{"compound": "the aqueous cleavage of the Si-O bond of Si(OCH2CH3)3-OCH2CH3 by acid hydrolysis with H3O⁺", "system": "3 further explicit waters, etchant at 1 mol/L, associative path", "method": "ωB97M-V/SMD//B3LYP-D4", "remark": "this method missed its lab check; probably too high, as the hydronium must stay beside the bond", "relative Gibbs energy of the pre-reactive complex (25 °C, separated reactants as zero) [kJ mol⁻¹]": 19.4, "ΔG at 25 °C from the separated reactants to the first transition state (Si–O bond formation with hydrogen transfer) [kJ mol⁻¹]": 78.6, "relative Gibbs energy of the intermediate adduct (25 °C, separated reactants taken as zero) [kJ mol⁻¹]": 60.6, "relative Gibbs energy of TS2 (Si-O cleavage and H transfer, 25 °C, separated reactants = 0) [kJ mol⁻¹]": 74.4, "free energy of the product complex with respect to the isolated reactants at 25 °C [kJ mol⁻¹]": 22.6}
{"compound": "Si–F bond scission by OH⁻(aq) in the Si(SiH3)3–F cluster representing a halogen-etched Si surface", "system": "3 added explicit waters, c(etchant) = 1 mol/L, along the associative path", "method": "PBE0-D3(BJ)/SMD//B3LYP-D4", "remark": "this method missed its lab check", "relative Gibbs energy of the pre-reactive complex (25 °C, separated reactants as zero) [kJ mol⁻¹]": 25.5, "relative Gibbs energy of the intermediate adduct (25 °C, separated reactants taken as zero) [kJ mol⁻¹]": -6.2, "relative free energy of TS2 at 25 °C (Si-F cleavage, separated reactants taken as zero) [kJ mol⁻¹]": 0.9, "free energy of the product complex with respect to the isolated reactants at 25 °C [kJ mol⁻¹]": -36.0}
{"compound": "splitting of the Zr–N bond of Zr(OH)3-NH2 (a molecular model of the oxidised surface of zirconium nitride) on reaction with H3PO4 in water", "system": "with 3 extra explicit water molecules and 1 M etchant, route where the new group first attaches to the metal", "method": "ωB97M-V/SMD//B3LYP-D4", "remark": "this method missed its lab check; includes the metal's uptake of water; the metal may hold too few waters", "relative Gibbs energy of the pre-reactive complex (25 °C, separated reactants as zero) [kJ mol⁻¹]": -124.9, "Gibbs free energy of the first transition state (Zr-O bond formation) relative to the separated reactants at 25 °C [kJ mol⁻¹]": -89.7, "Gibbs free energy of the first intermediate (bond intact, new non-water ligand on the metal) relative to the separated reactants at 25 °C [kJ mol⁻¹]": -159.8, "ΔG of TS2 vs. separated reactants (Zr–O formation, 25 °C) [kJ mol⁻¹]": -119.8, "relative free energy of the bond-intact second intermediate bearing a new non-aqua ligand on the metal (25 °C, sum of isolated reactants set to zero) [kJ mol⁻¹]": -163.0, "Gibbs energy ΔG at 25 °C of transition state 3 (zirconium–nitrogen bond cleavage accompanied by hydrogen transfer) referenced to infinitely separated reactants [kJ mol⁻¹]": -115.7}
{"compound": "Si–O bond cleavage in Si(OSiH3)2F-OSiH3 (a cluster model of SiO2) by H2O2 in aqueous solution with the reagent's O–O bond left intact", "system": "3 added explicit waters, c(etchant) = 1 mol/L, along the associative path", "method": "LC-ωPBE-D3(BJ)/SMD//B3LYP-D4", "remark": "this method missed its lab check", "relative Gibbs energy of the pre-reactive complex (25 °C, separated reactants as zero) [kJ mol⁻¹]": 34.4, "relative free energy ΔG of the adduct IM1 at 25 °C (separated reactants taken as zero) [kJ mol⁻¹]": 59.5, "free energy of the hydrogen-transfer transition state TS2 with respect to the isolated reactants at 25 °C [kJ mol⁻¹]": 76.7, "Gibbs free energy of the second intermediate (adduct) relative to the separated reactants at 25 °C [kJ mol⁻¹]": 76.9, "Gibbs free energy of TS3 (Si-O bond cleavage) relative to the separated reactants at 25 °C [kJ mol⁻¹]": 86.6, "free energy of the product complex with respect to the isolated reactants at 25 °C [kJ mol⁻¹]": 63.2}
{"compound": "Si-Br bond scission by NH3 in the halogen-etched Si model cluster Si(SiH3)3-Br in water", "system": "3 added explicit waters, c(etchant) = 1 mol/L, along the associative path", "method": "ωB97M-V/C-PCM//B3LYP-D4", "remark": "this method missed its lab check", "relative Gibbs energy of the pre-reactive complex (25 °C, separated reactants as zero) [kJ mol⁻¹]": 28.4, "Gibbs free energy of the first transition state (Si-N bond formation) relative to the separated reactants at 25 °C [kJ mol⁻¹]": 46.6, "relative Gibbs energy of the intermediate adduct (25 °C, separated reactants taken as zero) [kJ mol⁻¹]": -10.0, "free energy of the product complex with respect to the isolated reactants at 25 °C [kJ mol⁻¹]": -3.4}
{"compound": "aqueous cleavage of the Si-O bond of Si(OH)3-OCH3 (a cluster model of deposited SiO2) by acid hydrolysis with H3O⁺", "system": "3 added explicit waters, c(etchant) = 1 mol/L, along the associative path", "method": "r2SCAN-D4/SMD//B3LYP-D4", "remark": "this method missed its lab check; probably too high, as the hydronium must stay beside the bond", "relative Gibbs energy of the pre-reactive complex (25 °C, separated reactants as zero) [kJ mol⁻¹]": 18.8, "ΔG at 25 °C from the separated reactants to the first transition state (Si–O bond formation with hydrogen transfer) [kJ mol⁻¹]": 60.6, "relative Gibbs energy of the intermediate adduct (25 °C, separated reactants taken as zero) [kJ mol⁻¹]": 56.7, "relative Gibbs energy of TS2 (Si-O cleavage and H transfer, 25 °C, separated reactants = 0) [kJ mol⁻¹]": 57.9, "free energy of the product complex with respect to the isolated reactants at 25 °C [kJ mol⁻¹]": 19.7}
{"compound": "aqueous cleavage of the Si-H bond of Si(OSiH3)(SiH3)(OH)-H (a cluster model of silicon with oxygen) by HF", "system": "3 added explicit waters, c(etchant) = 1 mol/L, along the associative path", "method": "ωB97M-V/C-PCM//B3LYP-D4", "remark": "this method missed its lab check", "relative Gibbs energy of the pre-reactive complex (25 °C, separated reactants as zero) [kJ mol⁻¹]": 22.9, "Gibbs free energy of the first transition state (Si-F bond formation and 3 H transfers) relative to the separated reactants at 25 °C [kJ mol⁻¹]": 65.8, "relative Gibbs energy of the intermediate adduct (25 °C, separated reactants taken as zero) [kJ mol⁻¹]": 17.7, "ΔG(separated reactants → TS2) at 25 °C (3 H transfers with Si–H bond breaking) [kJ mol⁻¹]": 76.4, "free energy of the product complex with respect to the isolated reactants at 25 °C [kJ mol⁻¹]": -87.5}
{"compound": "H3PO4 attack in water that cleaves the Si–N bond at the Si(OH)-NH corner of a Si4(NH)6 cage (a model of silicon nitride with the other corners H-capped)", "system": "3 added explicit waters, c(etchant) = 1 mol/L, along the associative path", "method": "PBE0-D3(BJ)/SMD//B3LYP-D4", "remark": "this method missed its lab check", "relative Gibbs energy of the pre-reactive complex (25 °C, separated reactants as zero) [kJ mol⁻¹]": -29.1, "Gibbs free energy of the first transition state (Si-O bond formation) relative to the separated reactants at 25 °C [kJ mol⁻¹]": -8.8, "relative Gibbs energy of the intermediate adduct (25 °C, separated reactants taken as zero) [kJ mol⁻¹]": -35.8, "relative free energy of TS2 at 25 °C (Si-N cleavage, separated reactants taken as zero) [kJ mol⁻¹]": -19.8, "free energy of the product complex with respect to the isolated reactants at 25 °C [kJ mol⁻¹]": -130.6}
{"compound": "OH⁻ attack on SiHF2-H in water leading to Si–H cleavage", "system": "3 added explicit waters, c(etchant) = 1 mol/L, along the associative path", "method": "ωB97M-V/C-PCM//B3LYP-D4", "remark": "this method missed its lab check", "relative Gibbs energy of the pre-reactive complex (25 °C, separated reactants as zero) [kJ mol⁻¹]": 33.1, "relative free energy ΔG of the adduct IM1 at 25 °C (separated reactants taken as zero) [kJ mol⁻¹]": -66.6, "relative free energy of TS2 at 25 °C (Si-H cleavage, separated reactants taken as zero) [kJ mol⁻¹]": 9.7, "ΔG of the second intermediate vs. separated reactants (bond broken, new group bound to the center, 25 °C) [kJ mol⁻¹]": 1.6, "free energy of the product complex with respect to the isolated reactants at 25 °C [kJ mol⁻¹]": -162.1}
{"compound": "oxidation of the Ge–Si bond in Ge(OSiH3)3-SiH3 (a cluster model of SiGe beneath its native oxide) by HO2⁻ in aqueous solution", "system": "3 extra explicit H2O, [etchant] = 1 M, multistep oxidation pathway", "method": "PBE0-D3(BJ)/SMD//B3LYP-D4", "remark": "this method missed its lab check", "relative Gibbs energy of the pre-reactive complex (25 °C, separated reactants as zero) [kJ mol⁻¹]": 25.9, "relative free energy ΔG of the adduct IM1 at 25 °C (separated reactants taken as zero) [kJ mol⁻¹]": -5.5, "Gibbs energy of the second transition state relative to the separated reactants (Si-O forms and Ge-O breaks, 25 °C) [kJ/mol]": 19.6, "Gibbs energy of the second intermediate relative to the separated reactants (with the bond whole, 25 °C) [kJ/mol]": 1.0, "Gibbs energy of the third intermediate relative to the separated reactants (with the bond broken and nothing in its place, 25 °C) [kJ/mol]": -56.3, "Gibbs energy of the fourth transition state relative to the separated reactants (Ge-O forms and O-O breaks, 25 °C) [kJ/mol]": -17.2}
{"compound": "aqueous cleavage of the In-N bond of [In(OH)3-NH2]⁻ (a cluster model of InN in an alkali) by F⁻", "system": "with 3 extra explicit water molecules and 1 M etchant, route where the new group first attaches to the metal", "method": "ωB97M-V/C-PCM//B3LYP-D4", "remark": "this method missed its lab check; continuum solvation is poor at so high a charge; includes the metal's uptake of water; the metal may hold too few waters", "relative Gibbs energy of the pre-reactive complex (25 °C, separated reactants as zero) [kJ mol⁻¹]": -16.6, "Gibbs free energy of the first transition state (In-F bond formation) relative to the separated reactants at 25 °C [kJ mol⁻¹]": 4.8, "free energy at 25 °C of the intermediate with the bond unbroken and a new non-aqua ligand on the metal centre, relative to the isolated reactants [kJ mol⁻¹]": -13.5, "relative free energy of TS2 at 25 °C (In-N cleavage, separated reactants taken as zero) [kJ mol⁻¹]": 5.5, "free energy of the product complex with respect to the isolated reactants at 25 °C [kJ mol⁻¹]": -11.3}
{"compound": "cleavage of the Si–Ge bond by aqueous OH⁻ in the SiH(GeH3)(OH)-GeH3 cluster model of SiGe", "system": "3 added explicit waters, c(etchant) = 1 mol/L, along the associative path", "method": "r2SCAN-D4/SMD//B3LYP-D4", "remark": "this method missed its lab check", "relative Gibbs energy of the pre-reactive complex (25 °C, separated reactants as zero) [kJ mol⁻¹]": -18.8, "ΔG at 25 °C from the separated reactants to the first transition state (Si–O bond formation with hydrogen transfer) [kJ mol⁻¹]": 34.8, "relative free energy ΔG of the adduct IM1 at 25 °C (separated reactants taken as zero) [kJ mol⁻¹]": 2.0, "relative free energy of TS2 at 25 °C (Si-Ge cleavage, separated reactants taken as zero) [kJ mol⁻¹]": 15.0, "ΔG of the second intermediate vs. separated reactants (bond broken, new group bound to the center, 25 °C) [kJ mol⁻¹]": -28.4, "Gibbs free energy of TS3 (H transfer) relative to the separated reactants at 25 °C [kJ mol⁻¹]": -24.8}